Within DFT-HSE06, the (0 1 0) facet of yttrium monoaluminate (space group Pmc2₁) (thickness t = 11.3 Å) is found to have an EA of 1.86 eV.
Within HISS, a neutral Ga antisite on the W site in InGaWO₆ (space group P4̄2₁m) (36-atom supercell) is found to have a calculated largest gap near E_F of 0.979 eV, a calculated energy gap between occupied and unoccupied states of 0.000 eV, a total spin moment per cell of 3 μ_B and a maximum local spin moment of 0.810 μ_B.
Within DFT-HSE06, Mo-site Nb in Mo₂CSi (space group P6̄m2) (1 in every 18 substituted) is found to have a substitution energy E_sub of -0.39 eV.
The (1 0 0) facet of Sc₃Zn₇Ga₂ (space group C2/m) (thickness t = 8.5 Å) was studied in MACE-MPA-0 (machine-learned potential), where its E_surf equals 1.07 J m-2.